ordered MgSn0.5Si0.5N2 [No. 7]; DFT-PBEsol; volume per atom: 12 Å³ per atom
ordered Sn0.25Ge0.75O2 [No. 47]; rigid-ion Morse (force field); volume per atom: 10 Å³ per atom
ordered In0.25Ga0.25Al0.5N [No. 8]; DFT (r2SCAN); volume per atom: 12 Å³ per atom
BeZnTa6Ga2 [No. 38]; PET-OMat-S (machine-learned potential); volume per atom: 16 Å³ per atom
Al2HfMoO8 [No. 8]; DFT (r2SCAN); volume per atom: 12 Å³ per atom
ordered CdS0.8Se0.2 [No. 44]; PET-MAD-S 1.6 (machine-learned potential); volume per atom: 26 Å³ per atom
ordered In0.75Al0.25P [No. 38]; DFT (r2SCAN); volume per atom: 24 Å³ per atom
WSe3 [No. 130]; GFN1-xTB (tight binding) (remark: doubtful: it relaxed to a cell whose proportions differ from the given one's by over 8%); volume per atom: 26 Å³ per atom